DFT results

r2SCAN on HSE06 geometries gives Hf on Al's site next to interstitial O in alpha-Al2O3 (R-3c) (charge +2, spin 1/2, about C1 symmetry, nucleus: O with 1 O at 1.35 Å, 1 Al at 1.78 Å and 1 Hf at 2.45 Å, part of the defect and with the most spin) (remark: in a test radical the isotropic part was over 25% off the all-electron value) an isotropic ¹⁷O hyperfine coupling a of -63.6 MHz and an axial ¹⁷O hyperfine coupling b (A∥ = a + 2b) of -84.9 MHz.
PBEsol on HSE06 geometries predicts that tin at the hafnium position paired with zirconium at the hafnium position in baddeleyite-type HfO2 (charge -1, spin 1/2, about C1 symmetry, nucleus: O with 2 Hf at 2.01 to 2.10 Å and 1 Sn at 2.07 Å, 2.07 Å from the atom with the most spin) (remark: this charge is never the stable one) has an isotropic ¹⁷O hyperfine coupling a of -57.3 MHz, an axial ¹⁷O hyperfine coupling b (A∥ = a + 2b) of -9.23 MHz, a quadrupole coupling eQVzz/h of ¹⁷O of -2.01 MHz and a net spin on the atom (in its Voronoi cell) of 0.063 electrons.
hybrid DFT (HSE06) predicts that nitrogen at the oxygen position paired with titanium at the magnesium position in MgO (charge 0, spin 1/2, about C4v symmetry, nucleus: O with 6 Mg at 2.09 to 2.10 Å, 4.71 Å from the atom with the most spin, mean of 8 alike) has an isotropic ¹⁷O hyperfine coupling a of -0.46 MHz, an axial ¹⁷O hyperfine coupling b (A∥ = a + 2b) of -0.16 MHz, a quadrupole coupling eQVzz/h of ¹⁷O of 0.05 MHz and a net spin on the atom (in its Voronoi cell) of 0.001 electrons.
PBEsol on HSE06 geometries gives Ge on Zr's site next to Hf on Zr's site in monoclinic ZrO2 (P21/c) (charge -1, spin 1/2, about C1 symmetry, nucleus: O with 1 Ge at 1.84 Å, 1 Zr at 2.07 Å and 1 Hf at 2.15 Å, 1.84 Å from the atom with the most spin) (remark: this charge is never the stable one) an isotropic ¹⁷O hyperfine coupling a of -43.4 MHz, an axial ¹⁷O hyperfine coupling b (A∥ = a + 2b) of -12.8 MHz, a quadrupole coupling eQVzz/h of ¹⁷O of -3.59 MHz and a net spin on the atom (in its Voronoi cell) of 0.079 electrons.
PBEsol on HSE06 geometries gives Al on Zr's site next to F on O's site in HfZrO4 (Pc) (polar orthorhombic phase, Hf and Zr in alternate (001) planes, charge +1, spin 1/2, on the O site with 2 Hf and 1 Zr at a mean 2.11 Å, about C1 symmetry, nucleus: O with 1 Al at 1.89 Å, 1 Hf at 2.30 Å and 1 Zr at 2.60 Å, with the most spin) (remark: a lower, rearranged state exists) an isotropic ¹⁷O hyperfine coupling a of -30.1 MHz, an axial ¹⁷O hyperfine coupling b (A∥ = a + 2b) of -87.2 MHz, a quadrupole coupling eQVzz/h of ¹⁷O of -8.30 MHz and a net spin on the atom (in its Voronoi cell) of 0.574 electrons.